bare TiN(100) surface, reaction [C4H9S]* + TiCl4 → Cl* + [C4H9S]TiCl3 at a full inhibitor layer of butanethiol (bound by BuSH → C4H9S* + ½ H2; 5.6 per nm²), less one molecule per cell,, 1.78 nm² cell; optB88-vdW//r2SCAN+rVV10 (remark: not checked against measurements; from a constrained structure, not a true saddle; the reference layer relaxed to a lower form); apparent barrier (transition state vs. separated reactants) 0.57 eV
HfO2 (Pca21), Al on Hf's site; r2SCAN with HSE06 band edges (remark: such peaks were too low in GaN; this method missed its lab check on levels); peak photon energy emitted if electron capture by the 0 charge state is radiative 3.78 eV
reaction MoBr2* + H* → MoBr* + HBr* on the Mo(321) surface; r2SCAN+rVV10//rev-vdW-DF2 (remark: the same calculation in rev-vdW-DF2 missed its lab check; the path may rise further; only an estimate, as no saddle converged); energy barrier measured from the isolated adsorbed reactants 3.25 eV
α-arsenic telluride, Al in an interstitial position; HSE06 hybrid DFT (remark: this charge state isn't settled); shortest Al–Te bond length, q = +3 2.66 Å; shortest Al–Te bond length, q = +1 2.68 Å
pristine Ru(0001), isopropoxodimethylaluminium adsorbed on a full inhibitor layer of bis(dimethylamino)dimethylsilane (bound by SiMe2(NMe2)2 → SiC6H17N2* + ½ H2; 1.9 per nm²), less one molecule per cell,, 1.57 nm² cell; transition-state theory on optB88-vdW//r2SCAN+rVV10 (remark: not checked against measurements; with estimated vibrations); Arrhenius activation energy of molecular desorption at 250 °C 2.04 eV; log10(k_des/s⁻¹) for molecular desorption at 150 °C -4.7; log10(k_des/s⁻¹) for molecular desorption at 250 °C 0.0; log10(k_des/s⁻¹) for molecular desorption at 350 °C 3.1
the gas-phase dissociative electron attachment e⁻ + SiOFBr → SiOF⁻ + Br; r2SCAN-D4//ωB97X-D3(BJ) (remark: not checked against measurements); thermodynamic energy threshold E_thr at 0 K 0.95 eV
the gas-phase protolysis SiH2I2 + HCOOH → SiH2IOCHO + HI; ωB97X-D3(BJ); entropy of reaction at 298 K and 1 bar -12.0 J/(mol K); zero-point vibrational energy contribution to the heat of reaction -11.9 kJ mol⁻¹
gallium arsenide, N in an interstitial position, charge -1; DFT (PBEsol) (remark: from a small supercell, whose images affect the defect strongly; rough, as it relaxed to another structure than r2SCAN's; that move may be an artifact of one k-point; rough, as its distortion may be an artifact of one k-point); nearest-neighbor N–As distance 1.86 Å; bond-stretching force constant k between N and its nearest As neighbor 16.2 eV/Å²; nearest-neighbor N–Ga distance 1.89 Å; bond-stretching force constant k between N and its nearest Ga neighbor 13.3 eV/Å²; distance between N and its 2nd closest neighboring Ga atom 1.92 Å; radial N–Ga force constant kr (2nd closest neighbouring Ga atom) 12.6 eV/Å²
clean tungsten (110) surface, ordered monolayer of the phosphonic acid C18H39O3P (R-PO(OH)2 → RPO3* + H2, R = octadecyl), 4.04 molecules per nm², 2 per cell; rev-vdW-DF2 (remark: this kind of calculation missed its lab check); monolayer thickness d between the uppermost atoms of the uncoated substrate and of the molecules, neglecting H 19.3 Å
Lu-doped tetragonal (P42/nmc) HfO2 with Lu on 6.25% of cation sites and compensating vacancies on 1.56% of O sites, stress-free, one quasi-random Hf30Lu2O63 cell; HSE06 hybrid DFT (remark: the same calculation in r2SCAN+rVV10 missed its lab check; functionals disagree widely); εr^S (static, mean) 110.0; smallest principal component of the clamped static dielectric tensor 20.0; intermediate principal static dielectric constant (strain-clamped) 81.8; largest principal static relative permittivity ε^S 228.2
zinc-blende InAs (F-43m), Zn on In's site; HSE06 + a hydrogenic model with r2SCAN's band mass (remark: spin-orbit coupling matters here, and is left out; this method missed its lab check); (-1/0) thermodynamic transition level above the valence band edge 0.02 eV; (-1/0) thermodynamic transition level below the conduction band edge 0.40 eV; vs measured: InAs (F-43m): defect level above the valence band 25 meV (for Zn, acceptor)
H/Si(111), reaction PH3(g) + H* → PH2* + H2(g) (exchange with a surface group; the two bonds swap partners) at a surface Si atom, 1.15 nm² cell; RPBE//r2SCAN+rVV10 (remark: not checked against measurements); activation energy from the adsorbed state 2.21 eV; apparent activation energy (TS relative to the separated reactants) 2.32 eV; reverse reaction barrier relative to the adsorbed product state 2.35 eV; energetic span of the reaction path, desorption included (largest rise from any state to a later one) 2.32 eV
dissociative electron ionisation of an isolated CF3CH2I molecule into CH2ICF2⁺, atomic fluorine and 2 outgoing electrons, parent molecule: 1,1,1-trifluoro-2-iodoethane; ωB97M-V//ωB97X-D3(BJ); thermodynamic energy threshold E_thr at 0 K 12.90 eV
hydroxylated (-111) surface of monoclinic ZrO2 with 4.5 bridging OH groups per nm², surface Zr atom (bonded to 6 O, and to O of the adsorbate; 1.7 Å below the adsorbate-free surface's top heavy atom) beside intact adsorbed iPrOH, coverage 0.75 per nm²; PBEsol ΔSCF on r2SCAN+rVV10 geometries (remark: its lab check passed, but had no case like this; its calibration, in a metal, may not carry over; a bond of the surface opens; less sure for a transition metal in a compound); Zr 3d5/2 core-electron binding energy (CEBE) from the adsorbate-free substrate's vacuum level on a scale anchored to one measured line 185.83 eV
reaction Ir(CH2CHCHCH2)(Cp)* → Ir(CH2CHCHCH2)* + (Cp)* on Ir(111); harmonic transition-state theory on r2SCAN+rVV10//rev-vdW-DF2 (remark: the same calculation in rev-vdW-DF2 missed its lab check on barriers; the saddle is mainly another motion than the bond's breaking); log10 of the forward rate constant in s⁻¹ at 200 °C 6.7; log10 of the forward rate constant in s⁻¹ at 300 °C 7.7; log10 of the forward rate constant in s⁻¹ at 400 °C 8.5; log10 kb (s⁻¹ per site, unit coverages) at 300 °C -20.4; log10 of the reaction probability per gas-surface collision at 300 °C 0.0
amorphous SiO2 dried to 1.4 free OH per nm², with strained Si atoms exposed, reaction aniline → NHPh* + H* (by N-H scission, opening one of the surface's Si-O bonds), 1.45 nm² cell, gas at 10 Pa; transition-state theory on optB88-vdW//r2SCAN+rVV10 (remark: r2SCAN+rVV10 missed its lab check on sticking probabilities; one patch of a glass that a learned potential made; the slab has a lower form); activation energy of the reaction from the adsorbed state, from the local Arrhenius slope at 250 °C 0.57 eV; base-10 logarithm of the unimolecular rate constant from the adsorbed state in s⁻¹ at 250 °C 7.6; log10 of the reverse rate constant in s⁻¹ at 250 °C 5.1; log10 of the forward turnover frequency in s⁻¹ at 250 °C, neglecting the reverse reaction 4.4